BaReO4F (C2/m); r²SCAN; average partial charge on barium by Bader partitioning: 1.73 e; average partial charge on rhenium by Bader partitioning: 2.97 e; average partial charge on oxygen by Bader partitioning: -0.97 e; average partial charge on fluorine by Bader partitioning: -0.83 e
Sr6PdZn (P-31c); r²SCAN; average partial charge on strontium by Bader partitioning: 0.87 e; average partial charge on palladium by Bader partitioning: -2.65 e; average partial charge on zinc by Bader partitioning: -2.59 e
Ni12Al3Ge (P4/mmm); r²SCAN; average partial charge on nickel by Bader partitioning: -0.53 e; average partial charge on aluminum by Bader partitioning: 2.05 e; average partial charge on germanium by Bader partitioning: 0.22 e
La6Mg2CO (Fm-3m); r²SCAN; average partial charge on lanthanum by Bader partitioning: 0.92 e; average partial charge on magnesium by Bader partitioning: -0.97 e; average partial charge on carbon by Bader partitioning: -2.10 e; average partial charge on oxygen by Bader partitioning: -1.48 e
Cr3MnRh4 (I4/mmm); r²SCAN; average partial charge on chromium by Bader partitioning: 0.83 e; average partial charge on manganese by Bader partitioning: 0.68 e; average partial charge on rhodium by Bader partitioning: -0.79 e
VNiPd (Pmmn); r²SCAN; average partial charge on vanadium by Bader partitioning: 1.10 e; average partial charge on nickel by Bader partitioning: -0.47 e; average partial charge on palladium by Bader partitioning: -0.64 e
KCr3Te3 (P63/m); r²SCAN; average partial charge on potassium by Bader partitioning: 0.82 e; average partial charge on chromium by Bader partitioning: 0.68 e; average partial charge on tellurium by Bader partitioning: -0.95 e
Sr3Rh2Sb3 (Cmcm); r2SCAN+rVV10; average partial charge on strontium by Bader partitioning: 1.35 e; average partial charge on rhodium by Bader partitioning: -0.97 e; average partial charge on antimony by Bader partitioning: -0.70 e
NbV2Mn3 (P4/mmm); r²SCAN; average partial charge on niobium by Bader partitioning: 0.35 e; average partial charge on vanadium by Bader partitioning: 0.56 e; average partial charge on manganese by Bader partitioning: -0.49 e
TlGaBr4 (P21/c); r2SCAN+rVV10; average partial charge on thallium by Bader partitioning: 0.73 e; average partial charge on gallium by Bader partitioning: 1.40 e; average partial charge on bromine by Bader partitioning: -0.53 e
YAgSnSe3 (Cmcm); r²SCAN; average partial charge on silver by Bader partitioning: 0.12 e; average partial charge on yttrium by Bader partitioning: 1.94 e; average partial charge on tin by Bader partitioning: 1.03 e; average partial charge on selenium by Bader partitioning: -1.03 e
SrTi2O5 (C2); r²SCAN; average partial charge on strontium by Bader partitioning: 1.67 e; average partial charge on titanium by Bader partitioning: 2.30 e; average partial charge on oxygen by Bader partitioning: -1.25 e